{"compound": "ZnO (wurtzite), Na content 8.33% and B content 8.33% of cation sites", "system": "stress-free, one quasi-random Zn40Na4B4O48 cell", "method": "r2SCAN+rVV10", "mean in-plane Born effective charge of Zn (plane normal to c) [e]": 2.05, "average Born effective charge of Zn, ∥ c [e]": 2.11, "mean in-plane Born effective charge of Na (plane normal to c) [e]": 1.01, "average Born effective charge of Na, ∥ c [e]": 1.05, "mean in-plane Born effective charge of B (plane normal to c) [e]": 2.17, "average Born effective charge of B, ∥ c [e]": 2.60}
{"compound": "Ca-substituted wurtzite ZnO (25% cation-site substitution)", "system": "(0001) film at +3% biaxial strain, one quasi-random Zn36Ca12O48 cell", "method": "r2SCAN+rVV10", "mean in-plane Born effective charge of Zn (plane normal to c) [e]": 2.09, "average Born effective charge of Zn, ∥ c [e]": 2.06, "mean in-plane Born effective charge of Ca (plane normal to c) [e]": 2.21, "average Born effective charge of Ca, ∥ c [e]": 2.38, "mean in-plane Born effective charge of O (plane normal to c) [e]": -2.12, "average Born effective charge of O, ∥ c [e]": -2.14}